First-principles data

Crystal	Space group	Case	Theory	Remark	¹⁷O isotropic hyperfine coupling constant [MHz]	Anisotropic ¹⁷O hyperfine coupling constant b (A∥ = a + 2b) [MHz]
alpha-quartz SiO2	P3221	As on Si's site next to interstitial F, charge +1, spin 1/2, about C1 symmetry, nucleus: O with 2 Si at 1.65 Å, 1.93 Å from the atom with the most spin	r²SCAN on HSE06 geometries	in a test radical the isotropic part was over 25% off the all-electron value	-129	-69.6